Simulation summary

Rb₂CuZn₂Ga₂AlS₈ (Cc, no. 9); r2SCAN meta-GGA; bulk modulus 45 GPa
CuZn₂O₃ (Imm2, no. 44); r2SCAN meta-GGA; bulk modulus 122 GPa
CaFeB4 (Pbam); r2SCAN meta-GGA; bulk modulus 182 GPa
AgAl₅S₈ (P4̄2m, no. 111); r2SCAN+rVV10; bulk modulus 46 GPa
CaNb2O4 (Pbcn); r2SCAN meta-GGA; bulk modulus 160 GPa
KLaZn2Sb2O (P4/nmm); r2SCAN+rVV10; bulk modulus 45 GPa
Th₅Ag₂Sb (I4/mcm, no. 140); r2SCAN+rVV10; bulk modulus 79 GPa
Ba₄CaLaFe₆O₁₆ (Pmmm, no. 47); r2SCAN+U; bulk modulus 139 GPa
NiZr(BO₃)₂ (R3̄, no. 148); r2SCAN+U; bulk modulus 171 GPa
WNi₆Sb (P3̄m1, no. 164); r2SCAN meta-GGA; bulk modulus 211 GPa
ScAlSiTe (P3̄m1, no. 164); r2SCAN+rVV10; bulk modulus 42 GPa
Y₉Hf₁₀N₂₀ (P1̄, no. 2); r2SCAN meta-GGA; bulk modulus 214 GPa
Mg3FePt12 (P4/mmm); r2SCAN meta-GGA; bulk modulus 215 GPa
LiSr3AlSb2Se2 (R3m); r2SCAN+rVV10; bulk modulus 44 GPa
Ga14O20S (P-1); r2SCAN meta-GGA; bulk modulus 173 GPa
Y₃IrO (Cmcm, no. 63); r2SCAN meta-GGA; bulk modulus 103 GPa
Nb₃MoCo₂Ni₂Si₄ (Pm, no. 6); r2SCAN meta-GGA; bulk modulus 221 GPa
Fe3Pd5 (Cmmm); r2SCAN meta-GGA; bulk modulus 180 GPa
Li₂CaSiS₄ (I4̄2m, no. 121); r2SCAN+rVV10; bulk modulus 50 GPa
HfNI (R-3m); r2SCAN meta-GGA; bulk modulus 38 GPa
NaSc₂Mg₂B₆ (P6̄m2, no. 187); r2SCAN meta-GGA; bulk modulus 93 GPa
AlZr₃Si₂Se₂S (Pmmn, no. 59); r2SCAN meta-GGA; bulk modulus 116 GPa
Hf3ReSi3 (Cmcm); r2SCAN meta-GGA; bulk modulus 184 GPa
Ti₃Ta₁₃Hg₄ (Pmm2, no. 25); DFT (PBEsol); bulk modulus 155 GPa
Na3LaO3 (R-3); r2SCAN+rVV10; bulk modulus 68 GPa
Zn2Ta3O5N3 (Cmc21); DFT (PBEsol); bulk modulus 153 GPa
Sc₈ThGe₂S₈ (C2, no. 5); r2SCAN meta-GGA; bulk modulus 86 GPa
Y₂Ru₃Ga (R3̄m, no. 166); r2SCAN meta-GGA; bulk modulus 145 GPa
TiNbWBi (P4/nmm, no. 129); r2SCAN meta-GGA; bulk modulus 71 GPa
ZrTiFeNiSb2 (I212121); r2SCAN+rVV10; bulk modulus 147 GPa
Li₁₃GaNb₁₄O₂₈ (P3̄, no. 147); r2SCAN meta-GGA; bulk modulus 160 GPa
ZrSiO4 (Ia-3d); DFT (PBEsol); bulk modulus 167 GPa; vs measured: ZrSiO4 (zircon, I41/amd): bulk modulus 225 GPa